With HISS + transition-state theory with r²SCAN prefactors, we obtain for interstitial H in amorphous Ga-Zn oxide (Ga:Zn = 1:1) (mean over samples) (remark: a learned potential made the glass; the activation energy is too high, to judge by measurements) a log10 diffusion coefficient (cm²/s) of the defect with charge +1 at T = 100 °C of -19.2, a log10 diffusion coefficient (cm²/s) of the defect with charge +1 at T = 200 °C of -15.4, a log10 diffusion coefficient (cm²/s) of the defect with charge +1 at T = 300 °C of -12.9 and a log10 diffusion coefficient (cm²/s) of the defect with charge +1 at T = 400 °C of -11.1.
Calculations on interstitial H in amorphous Ga-Zn oxide (Ga:Zn = 5:1) (174-atom sample no. 3) with HSE06 (relaxed in HSE06) + transition-state theory with r²SCAN prefactors (remark: a learned potential made the glass; the activation energy is too high, to judge by measurements) yield a log10 of the defect diffusion coefficient in cm²/s at 100 °C, with the Fermi level at the CBM and trapping at charge -1 of -19.9, a log10 of the defect diffusion coefficient in cm²/s at 200 °C, with the Fermi level at the CBM and trapping at charge -1 of -15.8, a log10 of the defect diffusion coefficient in cm²/s at 300 °C, with the Fermi level at the CBM and trapping at charge -1 of -13.2 and a log10 of the defect diffusion coefficient in cm²/s at 400 °C, with the Fermi level at the CBM and trapping at charge -1 of -11.4.
With r²SCAN + transition-state theory, we obtain for missing oxygen atom in the amorphous InGaZnO4 network (structure 1, 168 atoms per cell) (remark: a learned potential made the glass; not checked against measurements) a log10 diffusion coefficient (cm²/s) of the defect with charge +2 at T = 100 °C of -22.7, a log10 diffusion coefficient (cm²/s) of the defect with charge +2 at T = 200 °C of -18.2, a log10 diffusion coefficient (cm²/s) of the defect with charge +2 at T = 300 °C of -15.3 and a log10 diffusion coefficient (cm²/s) of the defect with charge +2 at T = 400 °C of -13.3.
With HISS + transition-state theory with r²SCAN prefactors, we obtain for an O vacancy in amorphous In-Ga-Zn oxide (In:Ga:Zn = 1:1:2) (162-atom sample no. 4) (remark: a learned potential made the glass; not checked against measurements; corrected for the glass's own relaxation) a log10 diffusion coefficient (cm²/s) of the defect with charge +2 at T = 100 °C of -16.8, a log10 diffusion coefficient (cm²/s) of the defect with charge +2 at T = 200 °C of -13.8, a log10 diffusion coefficient (cm²/s) of the defect with charge +2 at T = 300 °C of -11.8 and a log10 diffusion coefficient (cm²/s) of the defect with charge +2 at T = 400 °C of -10.5.
With HSE06 (relaxed in HSE06) + transition-state theory with r²SCAN prefactors, we obtain for H_i in a-In-Ga-Zn-O (In:Ga:Zn = 2:2:1) (structure 3, 168 atoms per cell) (remark: a learned potential made the glass; the activation energy is too high, to judge by measurements) a log10 of the defect diffusion coefficient in cm²/s at 300 °C, with the Fermi level at the CBM and trapping at charge -1 of -12.6 and a log10 of the defect diffusion coefficient in cm²/s at 400 °C, with the Fermi level at the CBM and trapping at charge -1 of -11.0.
Calculations on oxygen vacancy in amorphous mixed Ga–Zn oxide, metal ratio Ga:Zn = 2:1 (structure 6, 168 atoms per cell) with r²SCAN + transition-state theory (remark: a learned potential made the glass; not checked against measurements) yield a log10 diffusion coefficient (cm²/s) of the defect with charge +2 at T = 100 °C of -15.9, a log10 diffusion coefficient (cm²/s) of the defect with charge +2 at T = 200 °C of -12.9, a log10 diffusion coefficient (cm²/s) of the defect with charge +2 at T = 300 °C of -11.0 and a log10 diffusion coefficient (cm²/s) of the defect with charge +2 at T = 400 °C of -9.7.
Calculations on oxygen vacancy in amorphous mixed In–Zn oxide, metal ratio In:Zn = 1:5 (averaged across samples) with DD-PBE0 + transition-state theory with r²SCAN prefactors (remark: a learned potential made the glass; not checked against measurements) yield a log10 diffusion coefficient (cm²/s) of the defect with charge +2 at T = 100 °C of -18.4, a log10 diffusion coefficient (cm²/s) of the defect with charge +2 at T = 200 °C of -14.7, a log10 diffusion coefficient (cm²/s) of the defect with charge +2 at T = 300 °C of -12.3 and a log10 diffusion coefficient (cm²/s) of the defect with charge +2 at T = 400 °C of -10.6.
Calculations on oxygen vacancy in amorphous mixed Ga–Zn oxide, metal ratio Ga:Zn = 1:5 (structure 1, 150 atoms per cell) with HSE06 + transition-state theory with r²SCAN prefactors (remark: a learned potential made the glass; not checked against measurements) yield a log10 of the defect diffusion coefficient in cm²/s at 100 °C, with the Fermi level at the CBM and trapping at charge 0 of -21.5, a log10 of the defect diffusion coefficient in cm²/s at 200 °C, with the Fermi level at the CBM and trapping at charge 0 of -17.3, a log10 of the defect diffusion coefficient in cm²/s at 300 °C, with the Fermi level at the CBM and trapping at charge 0 of -14.6 and a log10 of the defect diffusion coefficient in cm²/s at 400 °C, with the Fermi level at the CBM and trapping at charge 0 of -12.7.
With HSE06 (relaxed in HSE06) + transition-state theory with r²SCAN prefactors, we obtain for an O vacancy in amorphous In-Ga-Zn oxide (In:Ga:Zn = 3:1:1) (168-atom sample no. 2) (remark: a learned potential made the glass; not checked against measurements) a log10 diffusion coefficient (cm²/s) of the defect with charge +2 at T = 100 °C of -22.9, a log10 diffusion coefficient (cm²/s) of the defect with charge +2 at T = 200 °C of -18.4, a log10 diffusion coefficient (cm²/s) of the defect with charge +2 at T = 300 °C of -15.5 and a log10 diffusion coefficient (cm²/s) of the defect with charge +2 at T = 400 °C of -13.5.
Calculations on vacant O site in amorphous In–Ga–Zn oxide (In:Ga:Zn = 1:2:1) (structure 4, 171 atoms per cell) with HSE06 + transition-state theory with r²SCAN prefactors (remark: a learned potential made the glass; not checked against measurements; corrected for the glass's own relaxation) yield a log10 of the defect diffusion coefficient in cm²/s at 100 °C, with the Fermi level at the CBM and trapping at charge 0 of -27.2, a log10 of the defect diffusion coefficient in cm²/s at 200 °C, with the Fermi level at the CBM and trapping at charge 0 of -21.8, a log10 of the defect diffusion coefficient in cm²/s at 300 °C, with the Fermi level at the CBM and trapping at charge 0 of -18.2 and a log10 of the defect diffusion coefficient in cm²/s at 400 °C, with the Fermi level at the CBM and trapping at charge 0 of -15.7.
With HISS + transition-state theory with r²SCAN prefactors, we obtain for a-In-Zn-O (In:Zn = 5:1) containing an H_i defect (structure 6, 174 atoms per cell) (remark: a learned potential made the glass; the activation energy is too high, to judge by measurements; the highest saddle's energy is only estimated) a log10 diffusion coefficient (cm²/s) of the defect with charge +1 at T = 100 °C of -18.5, a log10 diffusion coefficient (cm²/s) of the defect with charge +1 at T = 200 °C of -14.9, a log10 diffusion coefficient (cm²/s) of the defect with charge +1 at T = 300 °C of -12.4 and a log10 diffusion coefficient (cm²/s) of the defect with charge +1 at T = 400 °C of -10.7.
Calculations on vacant O site in amorphous In–Ga–Zn oxide (In:Ga:Zn = 2:1:3) (structure 5, 162 atoms per cell) with r²SCAN + transition-state theory (remark: a learned potential made the glass; not checked against measurements) yield a log10 of the defect diffusion coefficient in cm²/s at 100 °C, with the Fermi level at the CBM and trapping at charge 0 of -21.0, a log10 of the defect diffusion coefficient in cm²/s at 200 °C, with the Fermi level at the CBM and trapping at charge 0 of -16.9, a log10 of the defect diffusion coefficient in cm²/s at 300 °C, with the Fermi level at the CBM and trapping at charge 0 of -14.2 and a log10 of the defect diffusion coefficient in cm²/s at 400 °C, with the Fermi level at the CBM and trapping at charge 0 of -12.4.
Calculations on H_i in a-In-Ga-Zn-O (In:Ga:Zn = 4:2:3) (averaged across samples) with DD-PBE0 + transition-state theory with r²SCAN prefactors (remark: a learned potential made the glass; the activation energy is too high, to judge by measurements) yield a log10 of the defect diffusion coefficient in cm²/s at 100 °C, with the Fermi level at the CBM and trapping at charge -1 of -20.4, a log10 of the defect diffusion coefficient in cm²/s at 200 °C, with the Fermi level at the CBM and trapping at charge -1 of -16.2, a log10 of the defect diffusion coefficient in cm²/s at 300 °C, with the Fermi level at the CBM and trapping at charge -1 of -13.5 and a log10 of the defect diffusion coefficient in cm²/s at 400 °C, with the Fermi level at the CBM and trapping at charge -1 of -11.5.
Calculations on an O vacancy in amorphous In-Ga oxide (In:Ga = 1:5) (180-atom sample no. 3) with HSE06 + transition-state theory with r²SCAN prefactors (remark: a learned potential made the glass; not checked against measurements; corrected for the glass's own relaxation) yield a log10 diffusion coefficient (cm²/s) of the defect with charge +2 at T = 100 °C of -25.8, a log10 diffusion coefficient (cm²/s) of the defect with charge +2 at T = 200 °C of -20.7, a log10 diffusion coefficient (cm²/s) of the defect with charge +2 at T = 300 °C of -17.4 and a log10 diffusion coefficient (cm²/s) of the defect with charge +2 at T = 400 °C of -15.0.
Calculations on interstitial H in amorphous In-Ga oxide (In:Ga = 2:1) (180-atom sample no. 3) with r²SCAN + transition-state theory (remark: a learned potential made the glass; the activation energy is too high, to judge by measurements) yield a log10 diffusion coefficient (cm²/s) of the defect with charge +1 at T = 100 °C of -19.9, a log10 diffusion coefficient (cm²/s) of the defect with charge +1 at T = 200 °C of -15.9, a log10 diffusion coefficient (cm²/s) of the defect with charge +1 at T = 300 °C of -13.3 and a log10 diffusion coefficient (cm²/s) of the defect with charge +1 at T = 400 °C of -11.4.
Calculations on an O vacancy in amorphous Ga2O3 (180-atom sample no. 2) with HISS + transition-state theory with r²SCAN prefactors (remark: a learned potential made the glass; not checked against measurements) yield a log10 of the defect diffusion coefficient in cm²/s at 100 °C, with the Fermi level at the CBM and trapping at charge 0 of -45.3, a log10 of the defect diffusion coefficient in cm²/s at 200 °C, with the Fermi level at the CBM and trapping at charge 0 of -35.9, a log10 of the defect diffusion coefficient in cm²/s at 300 °C, with the Fermi level at the CBM and trapping at charge 0 of -29.8 and a log10 of the defect diffusion coefficient in cm²/s at 400 °C, with the Fermi level at the CBM and trapping at charge 0 of -25.5.
With r²SCAN + transition-state theory, we obtain for oxygen vacancy in amorphous mixed In–Zn oxide, metal ratio In:Zn = 1:3 (structure 7, 153 atoms per cell) (remark: a learned potential made the glass; not checked against measurements; corrected for the glass's own relaxation) a log10 diffusion coefficient (cm²/s) of the defect with charge +2 at T = 100 °C of -17.7, a log10 diffusion coefficient (cm²/s) of the defect with charge +2 at T = 200 °C of -14.4, a log10 diffusion coefficient (cm²/s) of the defect with charge +2 at T = 300 °C of -12.3 and a log10 diffusion coefficient (cm²/s) of the defect with charge +2 at T = 400 °C of -10.8.
With HISS + transition-state theory with r²SCAN prefactors, we obtain for interstitial H in amorphous In-Ga-Zn oxide (In:Ga:Zn = 2:3:1) (174-atom sample no. 3) (remark: a learned potential made the glass; the activation energy is too high, to judge by measurements; the highest saddle's energy is only estimated) a log10 of the defect diffusion coefficient in cm²/s at 100 °C, with the Fermi level at the CBM and trapping at charge -1 of -17.9, a log10 of the defect diffusion coefficient in cm²/s at 200 °C, with the Fermi level at the CBM and trapping at charge -1 of -14.3, a log10 of the defect diffusion coefficient in cm²/s at 300 °C, with the Fermi level at the CBM and trapping at charge -1 of -12.0 and a log10 of the defect diffusion coefficient in cm²/s at 400 °C, with the Fermi level at the CBM and trapping at charge -1 of -10.4.
With HSE06 (relaxed in HSE06) + transition-state theory with r²SCAN prefactors, we obtain for vacant O site in amorphous In–Ga–Zn oxide (In:Ga:Zn = 1:4:1) (structure 8, 174 atoms per cell) (remark: a learned potential made the glass; not checked against measurements) a log10 of the defect diffusion coefficient in cm²/s at 100 °C, with the Fermi level at the CBM and trapping at charge 0 of -21.6, a log10 of the defect diffusion coefficient in cm²/s at 200 °C, with the Fermi level at the CBM and trapping at charge 0 of -17.1, a log10 of the defect diffusion coefficient in cm²/s at 300 °C, with the Fermi level at the CBM and trapping at charge 0 of -14.2 and a log10 of the defect diffusion coefficient in cm²/s at 400 °C, with the Fermi level at the CBM and trapping at charge 0 of -12.0.
With HSE06 + transition-state theory with r²SCAN prefactors, we obtain for H_i in a-In-Ga-Zn-O (In:Ga:Zn = 1:1:4) (averaged across samples) (remark: a learned potential made the glass; the activation energy is too high, to judge by measurements) a log10 of the defect diffusion coefficient in cm²/s at 100 °C, with the Fermi level at the CBM and trapping at charge -1 of -17.0, a log10 of the defect diffusion coefficient in cm²/s at 200 °C, with the Fermi level at the CBM and trapping at charge -1 of -13.6, a log10 of the defect diffusion coefficient in cm²/s at 300 °C, with the Fermi level at the CBM and trapping at charge -1 of -11.4 and a log10 of the defect diffusion coefficient in cm²/s at 400 °C, with the Fermi level at the CBM and trapping at charge -1 of -9.9.
With r²SCAN + transition-state theory, we obtain for a-In-Ga-O (In:Ga = 1:1) containing an H_i defect (structure 3, 180 atoms per cell) (remark: a learned potential made the glass; the activation energy is too high, to judge by measurements) a log10 diffusion coefficient (cm²/s) of the defect with charge +1 at T = 100 °C of -20.0, a log10 diffusion coefficient (cm²/s) of the defect with charge +1 at T = 200 °C of -16.0, a log10 diffusion coefficient (cm²/s) of the defect with charge +1 at T = 300 °C of -13.4 and a log10 diffusion coefficient (cm²/s) of the defect with charge +1 at T = 400 °C of -11.5.
With HSE06 (relaxed in HSE06) + transition-state theory with r²SCAN prefactors, we obtain for an O vacancy in amorphous In2O3 (180-atom sample no. 2) (remark: a learned potential made the glass; not checked against measurements; corrected for the glass's own relaxation) a log10 diffusion coefficient (cm²/s) of the defect with charge +2 at T = 100 °C of -14.5, a log10 diffusion coefficient (cm²/s) of the defect with charge +2 at T = 200 °C of -11.8, a log10 diffusion coefficient (cm²/s) of the defect with charge +2 at T = 300 °C of -10.0 and a log10 diffusion coefficient (cm²/s) of the defect with charge +2 at T = 400 °C of -8.8.
Calculations on vacant O site in amorphous In–Ga–Zn oxide (In:Ga:Zn = 1:3:2) (structure 7, 168 atoms per cell) with HISS + transition-state theory with r²SCAN prefactors (remark: a learned potential made the glass; not checked against measurements) yield a log10 of the defect diffusion coefficient in cm²/s at 100 °C, with the Fermi level at the CBM and trapping at charge 0 of -41.1, a log10 of the defect diffusion coefficient in cm²/s at 200 °C, with the Fermi level at the CBM and trapping at charge 0 of -32.5, a log10 of the defect diffusion coefficient in cm²/s at 300 °C, with the Fermi level at the CBM and trapping at charge 0 of -26.9 and a log10 of the defect diffusion coefficient in cm²/s at 400 °C, with the Fermi level at the CBM and trapping at charge 0 of -23.0.
Calculations on H_i in a-In-Ga-Zn-O (In:Ga:Zn = 5:1:6) (structure 1, 162 atoms per cell) with HSE06 (relaxed in HSE06) + transition-state theory with r²SCAN prefactors (remark: a learned potential made the glass; the activation energy is too high, to judge by measurements) yield a log10 diffusion coefficient (cm²/s) of the defect with charge +1 at T = 100 °C of -15.9, a log10 diffusion coefficient (cm²/s) of the defect with charge +1 at T = 200 °C of -12.8, a log10 diffusion coefficient (cm²/s) of the defect with charge +1 at T = 300 °C of -10.8 and a log10 diffusion coefficient (cm²/s) of the defect with charge +1 at T = 400 °C of -9.3.
With r²SCAN + transition-state theory, we obtain for H_i in a-In-Ga-Zn-O (In:Ga:Zn = 5:1:3) (structure 3, 168 atoms per cell) (remark: a learned potential made the glass; the activation energy is too high, to judge by measurements) a log10 diffusion coefficient (cm²/s) of the defect with charge +1 at T = 100 °C of -17.9, a log10 diffusion coefficient (cm²/s) of the defect with charge +1 at T = 200 °C of -14.5, a log10 diffusion coefficient (cm²/s) of the defect with charge +1 at T = 300 °C of -12.3 and a log10 diffusion coefficient (cm²/s) of the defect with charge +1 at T = 400 °C of -10.7.
With r²SCAN + transition-state theory, we obtain for vacant O site in amorphous In–Ga–Zn oxide (In:Ga:Zn = 3:1:2) (structure 3, 168 atoms per cell) (remark: a learned potential made the glass; not checked against measurements; corrected for the glass's own relaxation) a log10 of the defect diffusion coefficient in cm²/s at 100 °C, with the Fermi level at the CBM and trapping at charge 0 of -18.8, a log10 of the defect diffusion coefficient in cm²/s at 200 °C, with the Fermi level at the CBM and trapping at charge 0 of -15.1 and a log10 of the defect diffusion coefficient in cm²/s at 400 °C, with the Fermi level at the CBM and trapping at charge 0 of -11.1.
With HSE06 (relaxed in HSE06) + transition-state theory with r²SCAN prefactors, we obtain for H_i in a-In-Ga-Zn-O (In:Ga:Zn = 1:3:6) (structure 8, 154 atoms per cell) (remark: a learned potential made the glass; the activation energy is too high, to judge by measurements) a log10 diffusion coefficient (cm²/s) of the defect with charge +1 at T = 100 °C of -17.4, a log10 diffusion coefficient (cm²/s) of the defect with charge +1 at T = 200 °C of -13.9, a log10 diffusion coefficient (cm²/s) of the defect with charge +1 at T = 300 °C of -11.6 and a log10 diffusion coefficient (cm²/s) of the defect with charge +1 at T = 400 °C of -10.1.
Calculations on vacant O site in amorphous In–Ga–Zn oxide (In:Ga:Zn = 2:1:1) (structure 8, 171 atoms per cell) with HSE06 + transition-state theory with r²SCAN prefactors (remark: a learned potential made the glass; not checked against measurements) yield a log10 of the defect diffusion coefficient in cm²/s at 100 °C, with the Fermi level at the CBM and trapping at charge 0 of -23.5, a log10 of the defect diffusion coefficient in cm²/s at 200 °C, with the Fermi level at the CBM and trapping at charge 0 of -19.0 and a log10 of the defect diffusion coefficient in cm²/s at 300 °C, with the Fermi level at the CBM and trapping at charge 0 of -16.0.
Calculations on oxygen vacancy in amorphous mixed In–Ga oxide, metal ratio In:Ga = 3:1 (structure 1, 180 atoms per cell) with DD-PBE0 + transition-state theory with r²SCAN prefactors (remark: a learned potential made the glass; not checked against measurements) yield a log10 diffusion coefficient (cm²/s) of the defect with charge +2 at T = 100 °C of -20.0, a log10 diffusion coefficient (cm²/s) of the defect with charge +2 at T = 200 °C of -16.3, a log10 diffusion coefficient (cm²/s) of the defect with charge +2 at T = 300 °C of -13.8 and a log10 diffusion coefficient (cm²/s) of the defect with charge +2 at T = 400 °C of -12.0.